- amorphous HfO2 film surface with an areal OH density of 6.7/nm², reaction [C5H9O2]* + HfCl4 → Cl* + [C5H9O2]HfCl3* at a full inhibitor layer of pivalic acid (bound by tBuCOOH + OH* → C5H9O2* + H2O; 3.3 per nm²), 1.19 nm² supercell: r2SCAN+rVV10 (remark: one patch of a glass that a learned potential made) shorter reacting Hf–O bond distance at the saddle point 2.46 Å, d_long(Hf-O) of the reacting pairs at the TS 2.72 Å, shorter reacting Cl–Hf bond distance at the saddle point 2.48 Å, d_long(Cl-Hf) of the reacting pairs at the TS 3.91 Å
- bare TiN(100), reaction Mo(CO)6 → Mo(CO)5* + CO* at a full inhibitor layer of 3-hexyne (bound by hexyne → C6H9* + ½ H2; 2.8 per nm²), 1.78 nm² cell: rev-vdW-DF2//r2SCAN+rVV10 (remark: not checked against measurements; from a constrained structure, not a true saddle; its electronic state is in doubt) activation barrier relative to the adsorbed state 1.34 eV
- bare Ru(0001), reaction [C4H10O3Si]H* + RuO4 → [C4H10O3Si]ORuO2(OH)* at a full inhibitor layer of butyltrihydroxysilane (bound by Si(nBu)(OH)3 → SiC4H11O3* + ½ H2; 5.1 per nm²), 1.57 nm² cell: r2SCAN+rVV10 Bader partial charge on the reacting C atom in the transition-state structure -0.05 e, Bader partial charge on the reacting H atom in the transition-state structure 0.47 e
- clean copper (100) surface, MoCl5 adsorbed on a full inhibitor layer of (dimethylamino)trimethylsilane (bound by SiMe3(NMe2) → SiC5H14N* + ½ H2; 2.0 per nm²), less one molecule per cell,, at a gas pressure of 10 Pa, in a 1.01 nm² simulation cell: transition-state theory on optB88-vdW//r2SCAN+rVV10 (remark: not checked against measurements; with estimated vibrations) log10 of the equilibrium site occupancy (fraction of sites) by the intact molecule at 400 °C, neglecting reactions 0.0
- bare W(110), reaction Hf(NMe2)4 → C8H23HfN4* + H* (by C-H scission; Hf(NMe2)4 = tetrakis(dimethylamido)hafnium) at a full inhibitor layer of aniline (bound by aniline → C6H6N* + ½ H2; 2.7 per nm²), 1.48 nm² cell: r2SCAN+rVV10 (remark: not checked against measurements; the inhibitors move aside, over an unknown barrier) adsorbed-product state energy with respect to the isolated reactants -0.86 eV
- amorphous SiO2 film surface with an areal OH density of 4.1/nm², reaction O-[C3H9Si]* + Mo(MeCp)(CO)2(NO) → O-Mo(CO)2(NO)* + [C3H9Si]MeCp (Mo(MeCp)(CO)2(NO) = dicarbonyl(methylcyclopentadienyl)(nitrosyl)molybdenum) at a full inhibitor layer of (dimethylamino)trimethylsilane (bound by SiMe3(NMe2) + H* → SiC3H9* + C2H7N; 2.8 per nm²), less one molecule per cell,, 1.45 nm² supercell: r2SCAN+rVV10 (remark: an unconfirmed saddle; one patch of a glass that a learned potential made; the slab has a lower form) interatomic distance between the reacting silicon and carbon atoms at the transition state 2.27 Å, interatomic distance between the reacting molybdenum and oxygen atoms at the transition state 2.51 Å, interatomic distance between the reacting silicon and oxygen atoms at the transition state 1.90 Å, reacting molybdenum–carbon distance at the transition state, shortest of 5 2.41 Å, longest reacting Mo–C distance at the TS (of 5) 2.62 Å